Calculated properties

| formula | space group | theory | CBM effective mass [m_0] |
|---|---|---|---|
| MgBeSi₂As₄ | I4̄ | r2SCAN | 0.38 |